Hg₅S₂SeTe₂ [No. 12] by r2SCAN+rVV10 => ΔE_f -0.12 eV atom⁻¹
Ti₃Se₂Te₄ [No. 164] by HSE06+D3(BJ) => calculated VBM–CBM gap 0.00 eV
InAu₃AgLa [No. 160] by LDA (remark: doubtful: it includes the strain energy of another functional's geometry) => mixing enthalpy with respect to F4̄3m LaAg₄In and F4̄3m LaAu₄In -20.91 meV per atom
HgCdMn₂S₃Se [No. 6] by EV93 (remark: not the ground state) => reciprocal of the direction-averaged inverse hole effective mass 0.369 m0, largest on-site spin moment 4.368 μ_B
HgBeGeS₄ [No. 82], keeping the BeHgGeSe₄ lattice by HISS => calculated VBM–CBM gap 2.74 eV
Cs3RbSe2 [P-4m2] by AK13 => electron effective mass m* 1.03 m0
Si3Sb4 [P63/m] by r²SCAN (remark: doubtful) => near-Fermi-level density of states (DOS, window half-width ≈ 0.4 eV) 0.269 states/eV per atom
Hf₃CN₂ [No. 71] by PET-OMat-S (machine-learned potential) => average volume per atom 12.0 Å³/atom